When triclinic Sc$_3$In$_3$(NO$_3$)$_2$F$_{16}$ [No. 2] is calculated with r²SCAN, the shear modulus is 20 GPa and the Young's modulus is 39 GPa.

We ran r²SCAN on tetragonal Mn$_3$Fe$_4$Pd [No. 99] and found that its shear modulus is 53 GPa and its Young's modulus is 137 GPa.

We ran r²SCAN+D4 on triclinic C$_{16}$H$_2$O$_6$N$_{16}$Se$_{18}$S$_2$ [No. 2] and found that its shear modulus is 3 GPa and its Young's modulus is 9 GPa.

We ran r²SCAN on Cr4CH2 [Pbam] and found that its shear modulus is 117 GPa and its Young's modulus is 255 GPa.